Computed values

LAK + Landauer transport gives fcc Cu bicrystal with an asymmetric 52.2° Σ75 boundary (3 -4 0)∥(2 -11 10) and interstitial N at the boundary (number 82 of 90 candidate sites, most stable first, ranked by a machine-learned force field, solute areal density 1.04 nm⁻²) (remark: the same calculation in r2SCAN missed its lab check on pure metals' clean boundaries) a specific resistance added to the clean boundary's of 0.139 fΩ m², a specific resistance of 0.341 fΩ m², a mean electron reflection probability of 28.5 % and a Landauer conductance per area of 0.8344 ×10¹⁵ S/m².
r²SCAN + Landauer transport predicts that the O-decorated Σ9 (114)[1-10] symmetric tilt grain boundary in bcc Mo (interstitial occupancy, solute areal density of 2.37×10¹⁴ cm⁻²) (remark: this method missed its lab check on pure metals' clean boundaries) has a specific resistance added to the clean boundary's of 0.108 fΩ m², a specific resistance of 0.998 fΩ m², a mean electron reflection probability of 55.1 % and a Landauer conductance per area of 0.5519 ×10¹⁵ S/m².
r²SCAN + Landauer transport gives the Mo-decorated (10-13)[1-210] symmetric tilt grain boundary in hcp Ru (substitutional solute on the Ru site, 1.5 atoms nm⁻²) (remark: this method missed its lab check on pure metals' clean boundaries; may not be converged) a specific resistance added to the clean boundary's of 0.031 fΩ m², a specific resistance of 0.349 fΩ m², a mean electron reflection probability of 38.1 % and a Landauer conductance per area of 1.092 ×10¹⁵ S/m².
PBEsol + Landauer transport predicts that interstitial carbon in the Σ9 (221)[1-10] symmetrical tilt boundary of CsCl-structured RuAl (3.75 at/nm² of solute) (remark: the same calculation in r2SCAN missed its lab check on pure metals' clean boundaries; the solute changed the boundary's structure; may not be converged) has a specific resistance added to the clean boundary's of 0.627 fΩ m², a specific resistance of 1.45 fΩ m², a mean electron reflection probability of 66.6 % and a Landauer conductance per area of 0.4606 ×10¹⁵ S/m².
r²SCAN + Landauer transport gives NiAl (CsCl prototype) with Ni replaced by Cl at the Σ5 [001](310) STGB (3.86 at/nm² of solute) (remark: this method missed its lab check on pure metals' clean boundaries; the solute changed the boundary's structure) a specific resistance added to the clean boundary's of 0.52 fΩ m², a specific resistance of 1.09 fΩ m², a mean electron reflection probability of 52.3 % and a Landauer conductance per area of 0.4778 ×10¹⁵ S/m².
PBEsol + Landauer transport gives the fcc Ir Σ9 (221)[1-10] symmetrical tilt grain boundary containing N (interstitial occupancy, solute areal density of 1.13×10¹⁴ cm⁻²) (remark: the same calculation in r2SCAN missed its lab check on pure metals' clean boundaries; may not be converged) a specific resistance added to the clean boundary's of 0.036 fΩ m², a specific resistance of 0.646 fΩ m², a mean electron reflection probability of 56.1 % and a Landauer conductance per area of 0.8681 ×10¹⁵ S/m².
PBEsol + Landauer transport gives fcc Rh bicrystal with an asymmetric 52.2° Σ75 boundary (3 -4 0)∥(2 -11 10) and interstitial O at the boundary (number 2 of 164 candidate sites, most stable first, ranked by a machine-learned force field, solute areal density 0.92 nm⁻²) (remark: the same calculation in r2SCAN missed its lab check on pure metals' clean boundaries; the solute changed the boundary's structure) a specific resistance added to the clean boundary's of 0.010 fΩ m², a specific resistance of 0.433 fΩ m², a mean electron reflection probability (incident from the (3 -4 0) grain) of 50.3 %, a mean electron reflection probability (incident from the (2 -11 10) grain) of 49.8 % and a Landauer conductance per area of 1.156 ×10¹⁵ S/m².